Calculated properties

Formula & System & Method & Remark & Result \\
\hline
OH-terminated amorphous HfO$_{2}$ (6.7 OH nm⁻²) & reaction MoOCl4 → MoOCl3* + Cl*, 1.19 nm² cell & ωB97M-V//r²SCAN+rVV10 & not checked against measurements; one patch of a glass that a learned potential made; other bonds change too & energy of the adsorbed products relative to the separated reactants, with surface annealing -2.45 eV \\
disordered RuO$_{2}$ layer on Ru(0001), with 3.8 OH per nm² (a model of ruthenium's native oxide) & reaction MoCl5 → MoCl4* + Cl* at a full inhibitor layer of butanethiol (bound by BuSH + OH* → C4H9S* + H2O; 3.8 per nm²), less one molecule per cell,, 1.57 nm² cell, gas at 10 Pa & transition-state theory on rev-vdW-DF2//r²SCAN+rVV10 & not checked against measurements; from a constrained structure, not a true saddle; its electronic state is in doubt; one patch of a glass that a learned potential made; the adsorbed precursor is ionized, so this holds only at about one per cell; the reference layer relaxed to a lower form; the top may be a constrained point on the way into the layer; with estimated vibrations & lg(k/s⁻¹) for the reaction starting from the adsorbed state, 400 °C 9.4 \\